Computed values

compound	symmetry	system	method	remark	result	expt.
AlN(0001) with 0.75 ML NH2 and 0.25 ML NH3 together capping every top Al atom	-	C atom (bonded to 3 H and Ga; one of 3 alike) of intact adsorbed GaMe3, surface concentration Γ = 1.00 nm⁻²	r²SCAN on r²SCAN+rVV10 geometries	the slab has an unscreened polarization field	Bader charge of C (ground state) -0.38 e; Bader charge of C (with the core hole, counting its charge) -1.21 e; adsorbate's gain of Bader electrons with the core hole (which overstates the charge transfer) 0.11; range of the initial-state C 1s shifts over the like atoms (highest less lowest) 0.15 eV	-
single Ru adatom on one layer of pseudomorphic Ni on Co(0001)	-	-	transition-state theory on r²SCAN+rVV10 with RPBE's prefactor	not checked against measurements; the added element's arrangement is assumed	rate per path of hopping in the easiest direction (25 °C) 1.8e+10 s⁻¹; rate per path of hopping in the easiest direction (100 °C) 4.7e+10 s⁻¹	-
formation of BHN(C(CH3)(NCH(CH3)2))(CH(CH3)2)* and H* from BH2N(C(CH3)(NCH(CH3)2))(CH(CH3)2)* on the (111) surface of copper	-	-	RPBE//rev-vdW-DF2	-	energy of the transition state relative to the gas-phase reactant 1.51 eV	-
(101) face of alpha-cristobalite SiO2 carrying 4.9 hydroxyls per square nanometre as single silanols	-	N atom (in a molecule with no bond to the surface; bonded to 2 C; accepting an H bond from O) of intact adsorbed imidazole, surface concentration Γ = 0.61 nm⁻²	HSE06 ΔSCF on r²SCAN+rVV10 geometries	not checked against measurements	core-level N 1s binding-energy shift (relative to N bonded to 2 C in gaseous imidazole) 0.25 eV	-
threefold-coordinated N with a dangling bond (bonded to two Ga and one Al) near Si3N4/Al0.25Ga0.75N interfaces on polar Al0.25Ga0.75N faces	-	1.0 Å into the Al0.25Ga0.75N from interface 2, the N face, (000-1), of Al0.25Ga0.75N against Si3N4, total charge 0, reaction: N-H + H′2 → N-H′ + HH′	r²SCAN + transition-state theory with a kT/h prefactor	one path at one site in one model; an end point may not be fully relaxed; more than one step, with one saddle converged; not checked against measurements	log10 of the zero-point-corrected forward rate per second (at 125 °C) -6.8; log10 of the zero-point-corrected forward rate per second (at 400 °C) 1.5	-
the gas-phase dissociation MnH(CO)3⁺ → MnH(CO)2⁺ + CO	-	-	ωB97M-V//ωB97X-D3(BJ)	not checked against measurements; a ground state's spin is unsure	dissociation energy at 0 K 0.65 eV	-
Mo (110), bare	-	reaction [C4H7O]* + MoCl5 → Cl* + [C4H7O]MoCl4* at a full inhibitor layer of butanal (bound by butanal → C4H7O* + ½ H2; 5.9 per nm²), less one molecule per cell,, supercell area of 1.54 nm²	optB88-vdW//r²SCAN+rVV10	not checked against measurements	reaction energy (from the separated reactants to the adsorbed products) -1.71 eV	-
layer of atomic O on the Rh(111) surface	-	O coverage of 5.3 atoms/nm²	RPBE on rescaled rev-vdW-DF2 geometries	the same calculation in rev-vdW-DF2 missed its lab check on pure metals	mean adsorption energy per O atom (O taken from gaseous H2O minus H2, negative if exothermic) 0.69 eV	-
bare (110)-oriented tungsten surface	-	Cl atom (bonded to 3 W of the surface; one of 2 alike) of reacted SiH2Cl2 (split into SiH2 (on W) and 2 × Cl (on W)), surface concentration Γ = 0.88 nm⁻²	PBEsol ΔSCF on r²SCAN+rVV10 geometries	not checked against measurements; other products may be lower	core-level Cl 2p3/2 binding-energy shift (relative to Cl bonded to Si in gaseous SiH2Cl2, after adding the adsorbate-free surface's work function) -1.80 eV	-
amorphous Al2SiO5	-	reaction Si-O + H2O → Si-OH + H-O of one molecule with one Si-O bond, at one 1.61 Å bond picked for a low product, with the attacked Si bonded to 4 O, and the leaving O to 1 Si and 1 Al at an angle of 113° to the bond, before the molecule comes	r²SCAN+rVV10	a learned potential made the glass	Bader charge of the attacked Si 3.22 e; Bader charge of the leaving O -1.62 e	-
ZrSi2	Cmcm	(100) surface, axes: 3.7 × 14.8 × 3.7 Å	rev-vdW-DF2	not checked against measurements	work function 4.56 eV	ZrSi2 (Cmcm): work function = 3.95 eV
polar Pca2₁ Hf0.5Zr0.5O2 containing Co on 3.12% of cation sites together with compensating O-site vacancies on 1.56% of O sites	-	mechanically free, single Zr16Hf15CoO63 SQS, monodomain, long axis as 1, polarization as 3, sign of P taken from the fluorite reference	DFT-PBEsol	not checked against measurements	elastic constant C44 79 GPa; elastic constant C55 78 GPa; elastic constant C66 115 GPa	-
cubic BAs	F-43m	H on As's site, charge -1, 1 unpaired electron, H relaxed off the site, no free-carrier scattering, 1e20 defects/cm³	r²SCAN + T-matrix and Boltzmann transport	this method missed its lab check on dopants that give free carriers; leaves out scattering by the defect's spin or reorientation	mean phonon-defect scattering rate (1.5 THz) 1.2 ns⁻¹; mean phonon-defect scattering rate (2 THz) 3.9 ns⁻¹; mean phonon-defect scattering rate (3 THz) 24 ns⁻¹; mean phonon-defect scattering rate (4 THz) 92 ns⁻¹; mean phonon-defect scattering rate (6 THz) 88 ns⁻¹; mean phonon-defect scattering rate (8 THz) 85 ns⁻¹	-
zincblende AlN with 16.7% La cation substitution	-	zero stress, one Al40La8N48 special quasirandom structure (SQS)	HSE06 on r²SCAN+rVV10 geometries	not checked against measurements	energy relative to the wurtzite phase -55.1 meV per formula unit	-
amorphous Si3N4 with 4.3 NH2 and 4.3 NH per nm²	-	reaction N-H* + CoCp(CO)2 → N-Co(CO)2* + CpH (CoCp(CO)2 = dicarbonyl(cyclopentadienyl)cobalt), 1.16 nm² cell	optB88-vdW//r²SCAN+rVV10	not checked against measurements; its edge-sharing tetrahedra may be unusually reactive; one patch of a glass that a learned potential made; the slab has a lower form	reaction energy (from the separated reactants to the adsorbed products) 0.19 eV; reaction energy (from the separated reactants to the separated products) 0.74 eV; desorption energy of the gaseous product 0.55 eV	-
bare C54-phase TiSi2(001)	-	reaction butanal → C4H7O* + H* (by C-H scission), surface cell area 1.57 nm², p = 10 Pa	transition-state theory on r²SCAN+rVV10	this method missed its lab check on sticking probabilities; other bonds change too; the slab has a lower form	log10 of the reverse rate constant in s⁻¹ (250 °C) 8.7; log10 of the reaction probability per collision (250 °C) 0.0	-
ruthenium aluminide (RuAl)	#221	Si_Ru at the (112) APB, 1/2[11-1] translation, with the structure then moved off ideal parallel to the fault plane	DFT-r2SCAN	-	Bader charge of Si (on the site nearest the fault plane) -0.22 e; distance from Si to its nearest atom (on the site nearest the fault plane) 2.424 Å; Bader charge of Si (far from the fault) -0.92 e; distance from Si to its nearest atom (far from the fault) 2.688 Å; relaxation volume (far from the fault) 1.0 Å³	-
acid ionization [GaCl3(H2O)](aq) ⇌ H⁺(aq) + [GaCl3(OH)]⁻(aq)	-	-	PBE0-D3(BJ)/SMD//B3LYP-D4 with 12 explicit outer waters	the same calculation in ωB97M-V/SMD missed its lab check; the method's mean absolute error on like measurements is 2.2 log units	pKa at 25 °C 1.6	-
pseudomorphic In0.5Al0.5As on In0.5Ga0.5As(001)	-	In atom (bonded to 4 As at 2.62 Å; 2.2 Å into the In0.5Ga0.5As from the interface) in a stack	DFT-HSE06	one small model of the interface; the alloy is an ordered stand-in	intrinsic-atomic-orbital (IAO) charge of In (ground state) 0.24 e	-
substitutional copper on an tantalum site in a-Ta2N	-	averaged over the different sites	RPBE on r²SCAN geometries	not checked against measurements; a learned potential made the glass; only 1 site gave a value; sites were chosen for an easy hop of the host's atom	barrier to hop into a neighbouring Ta vacancy 0.24 eV	-
gaseous SnHI3	-	name: hydridotriiodotin	B2GP-PLYP-D3(BJ)//ωB97X-D3(BJ)	not checked against measurements	vertical ionization energy 9.55 eV; adiabatic ionization energy 9.06 eV; adiabatic electron affinity 2.24 eV	-
amorphous In-Ga-Zn oxide (In:Ga:Zn = 5:1:3)	-	Zn atom (bonded to 3 O; 3.01 Å from the defect) at interstitial H (charge +1; as a hydroxyl; nearest metals Zn at 2.3 Å, In at 2.6 Å, In at 2.7 Å, In at 2.7 Å and Zn at 3.0 Å)	DFT-r2SCAN	not checked against measurements; a learned potential made the glass; without the cell's charged background, about 0.2 eV higher per unit of positive charge; with the core hole its sign may differ	initial-state Zn 1s binding-energy shift (relative to its element's mean in the defect-free film) 1.06 eV; initial-state Zn 1s binding-energy shift (relative to the same atom without the defect) 0.10 eV	-
decomposition of adsorbed CNH to adsorbed NH and adsorbed atomic carbon on Si-terminated TaSi2(10-12)	-	-	harmonic transition-state theory on rev-vdW-DF2	this method missed its lab check on barriers; the surface itself rearranges; the barrier may be far too high, as the path may not begin at the reactant's lowest pose	log10 of the backward rate constant in s⁻¹ (300 °C, per site at unit coverages) -1.2	-
fourth transition state in the aqueous cleavage of the Si-N bond of Si(NH2)2F-NHSiH3 (a cluster model of silicon nitride) by water (helped by NH3)	-	3 further explicit waters, etchant at 1 mol/L, associative path; at this point: H transfer	ωB97M-V/SMD//B3LYP-D4	-	Si-N Wiberg bond order (bond to the leaving group) 0.55; intrinsic atomic orbital charge on the central Si 1.78 e; intrinsic atomic orbital charge on the leaving N -1.03 e	-